Simulation summary

Task: estimate the r²SCAN+rVV10 result for the band of the Ge-H stretch of GeH bonded to Ge and two Si (one mode per cell) at the reacting site after the step Si2H6(g) → Si2H5* + H* (at two bonded surface atoms (bare Ge and bare Ge)) on otherwise H-covered Si(110) (1.3 nm² cell) (remark: the product may have lower forms).
Answer: band position (harmonic approximation) 2054 1/cm, anharmonicity-corrected wavenumber (Morse model) 1972 1/cm and harmonic vibrational frequency upon H-to-D isotopic substitution 1462 1/cm

Q: What does r²SCAN+rVV10 give for the band of the torsion of OH bonded to Si (one mode per cell) at the reacting site after the step O-SiH3* + H2O → O-SiH2(OH)* + H2 (earlier: SiH3(NiPr2) binds at O-H and loses NiPr2 as HNiPr2) on OH-terminated α-cristobalite SiO₂(101) with 4.9 single Si-OH groups per nm² (1.6 nm² cell) (remark: such values missed their lab check in r2SCAN+rVV10; the product may have lower forms; less sure, as it couples to atoms that were held)?
A: The band position (harmonic approximation) is 610 1/cm and the harmonic vibrational frequency upon H-to-D isotopic substitution is 457 1/cm.